Simulation summary

crystal	theory	remark	result
glassy Ge–Te (43 at.% Ge and 57 at.% Te)	r2SCAN with HSE06's shift	a learned potential made the glass; this method failed a lab check: Tauc gap, between like materials	computed Tauc band gap 0.378 eV
glassy Nb0.28Hf0.22Te0.5Ox	r2SCAN with HSE06's shift	a learned potential made the glass	computed Tauc band gap 3.68 eV; n (λ = 633 nm) 2.135
glassy Hf0.67Al0.33Ox	r2SCAN with HSE06's shift	a learned potential made the glass	computed Tauc band gap 5.68 eV; n (λ = 633 nm) 1.980
glassy Ge–Si–Se (50 at.% Ge, 17 at.% Si and 33 at.% Se)	r2SCAN with HSE06's shift	a learned potential made the glass; this method failed a lab check: Tauc gap, between like materials	computed Tauc band gap 0.834 eV
amorphous Hf58Ge30Si12 oxide	r2SCAN with HSE06's shift	a learned potential made the glass	computed Tauc band gap 5.41 eV; n (λ = 633 nm) 1.894
glassy Ta0.46Hf0.36Zr0.18Ox	r2SCAN with HSE06's shift	a learned potential made the glass	computed Tauc band gap 4.72 eV; n (λ = 633 nm) 2.148
glassy hafnium zirconium titanium oxide (Zr/(Hf+Zr+Ti) = 0.35, Ti/(Hf+Zr+Ti) = 0.24)	r2SCAN with HSE06's shift	a learned potential made the glass	computed Tauc band gap 4.38 eV; n (λ = 633 nm) 2.203
amorphous Hf92Al8 oxide	r2SCAN with HSE06's shift	a learned potential made the glass	computed Tauc band gap 5.51 eV; n (λ = 633 nm) 2.074
glassy Si-Al-O-N (cation ratio Si:Al = 75:25, N/(N+O) = 0.75)	r2SCAN with HSE06's shift	a learned potential made the glass	computed Tauc band gap 4.79 eV; n (λ = 633 nm) 1.928
amorphous Ta52Ti21Nb7Te20 oxide	r2SCAN with HSE06's shift	a learned potential made the glass	computed Tauc band gap 4.10 eV; n (λ = 633 nm) 2.205
glassy Si0.46Zr0.24Al0.23Ti0.07Ox	r2SCAN with HSE06's shift	a learned potential made the glass	computed Tauc band gap 4.80 eV; n (λ = 633 nm) 1.730
glassy Al0.58B0.34Si0.08Ox	r2SCAN with HSE06's shift	a learned potential made the glass	computed Tauc band gap 6.64 eV; n (λ = 633 nm) 1.597
glassy Si-Al-O-N (cation ratio Si:Al = 52:48, N/(N+O) = 0.4)	r2SCAN with HSE06's shift	a learned potential made the glass	computed Tauc band gap 4.98 eV; n (λ = 633 nm) 1.784
amorphous Zr65Si21Mg14 oxide	r2SCAN with HSE06's shift	a learned potential made the glass	computed Tauc band gap 5.30 eV; n (λ = 633 nm) 1.997
glassy Hf0.5Si0.3Ta0.2Ox	r2SCAN with HSE06's shift	a learned potential made the glass	computed Tauc band gap 5.10 eV; n (λ = 633 nm) 1.916
glassy Si-Mg-O-N (cation ratio Si:Mg = 64:36, N/(N+O) = 0.29)	r2SCAN with HSE06's shift	a learned potential made the glass	computed Tauc band gap 5.33 eV; n (λ = 633 nm) 1.710
glassy Ta0.67Nb0.17La0.16Ox	r2SCAN with HSE06's shift	a learned potential made the glass	computed Tauc band gap 4.52 eV; n (λ = 633 nm) 2.086
amorphous Al89Hf11 oxide	r2SCAN with HSE06's shift	a learned potential made the glass	computed Tauc band gap 5.97 eV; n (λ = 633 nm) 1.724
glassy Si-B-Zr-O-N (cation ratio Si:B:Zr = 58:28:14, N/(N+O) = 0.07)	r2SCAN with HSE06's shift	a learned potential made the glass	computed Tauc band gap 5.51 eV; n (λ = 633 nm) 1.597
glassy Al0.74Si0.26Ox	r2SCAN with HSE06's shift	a learned potential made the glass	computed Tauc band gap 5.86 eV; n (λ = 633 nm) 1.617
glassy Si-Ca-Zr-O-N (cation ratio Si:Ca:Zr = 58:28:14, N/(N+O) = 0.07)	r2SCAN with HSE06's shift	a learned potential made the glass	computed Tauc band gap 5.09 eV; n (λ = 633 nm) 1.695
glassy Si0.37B0.34Y0.29Ox	r2SCAN with HSE06's shift	a learned potential made the glass	computed Tauc band gap 6.54 eV; n (λ = 633 nm) 1.665
glassy In–Sb–Te (19 at.% In, 33 at.% Sb and 48 at.% Te)	r2SCAN with HSE06's shift	a learned potential made the glass; this method failed a lab check: Tauc gap, between like materials	computed Tauc band gap 0.510 eV
amorphous Sb53Ge10Ga7Se30	r2SCAN with HSE06's shift	a learned potential made the glass; this method failed a lab check: Tauc gap, between like materials	computed Tauc band gap 0.364 eV